DFT results

α-quartz silicon dioxide (P3221), complex formed by a substitutional Sn impurity at the Si site and Li at an interstitial site, charge 0, spin 1/2, about C1 symmetry, nucleus: Li with 4 O at 1.83 to 2.00 Å and 1 Si at 2.59 Å, part of the defect, 2.9 Å from the atom with the most spin
functional: PBEsol on HSE06 geometries
isotropic ⁷Li hyperfine coupling a: 1.69 MHz
axial ⁷Li hyperfine coupling b (A∥ = a + 2b): 0.87 MHz
quadrupole coupling eQVzz/h of ⁷Li: -0.14 MHz
net spin on the atom (in its Voronoi cell): 0.003 electrons

monoclinic gallia, complex formed by a substitutional Al impurity at the Ga site and a substitutional Li impurity at the Ga site, charge 0, spin 1, on the Ga site with 4 O at a mean 1.84 Å and the Ga site with 6 O at a mean 2.00 Å, about C1 symmetry, nucleus: Li with 4 O at 1.84 to 1.98 Å, part of the defect, 1.96 Å from the atom with the most spin
functional: PBEsol on HSE06 geometries
isotropic ⁷Li hyperfine coupling a: -2.35 MHz
axial ⁷Li hyperfine coupling b (A∥ = a + 2b): -0.69 MHz
quadrupole coupling eQVzz/h of ⁷Li: 0.20 MHz
net spin on the atom (in its Voronoi cell): -0.006 electrons

wurtzite aluminum nitride, complex formed by a substitutional Li impurity at the Al site and a substitutional S impurity at the N site, charge 0, spin 1/2, about Cs symmetry, nucleus: Li with 3 N at 1.88 to 2.21 Å and 1 S at 2.17 Å, part of the defect, 2.21 Å from the atom with the most spin
functional: hybrid DFT (HSE06)
isotropic ⁷Li hyperfine coupling a: -2.85 MHz
axial ⁷Li hyperfine coupling b (A∥ = a + 2b): 3.35 MHz
quadrupole coupling eQVzz/h of ⁷Li: 0.44 MHz
field-gradient asymmetry η: 0.51
net spin on the atom (in its Voronoi cell): 0.030 electrons
net p spin on the atom (in its PAW sphere): 0.003 electrons

monoclinic InGaZnO4 (IGZO) (P2/m), complex formed by a substitutional Li impurity at the Zn site and a Zn-on-Ga antisite defect, Ga and Zn ordered in rows, charge -1, spin 1/2, about C1 symmetry, nucleus: Li with 4 O at 1.95 to 1.99 Å, part of the defect, 1.95 Å from the atom with the most spin
functional: r2SCAN on HSE06 geometries
isotropic ⁷Li hyperfine coupling a: -3.39 MHz
axial ⁷Li hyperfine coupling b (A∥ = a + 2b): 2.65 MHz
quadrupole coupling eQVzz/h of ⁷Li: -0.06 MHz
net spin on the atom (in its Voronoi cell): -0.006 electrons

cubic C (carbon) (Fd-3m), Li at a substitutional site, charge -1, spin 1, about Cs symmetry, nucleus: Li with 6 C at 1.68 to 2.45 Å, part of the defect, 1.81 Å from the atom with the most spin
functional: DD-PBE0 on HSE06 geometries
isotropic ⁷Li hyperfine coupling a: 1.18 MHz
axial ⁷Li hyperfine coupling b (A∥ = a + 2b): -3.04 MHz
quadrupole coupling eQVzz/h of ⁷Li: 0.63 MHz
net spin on the atom (in its Voronoi cell): 0.193 electrons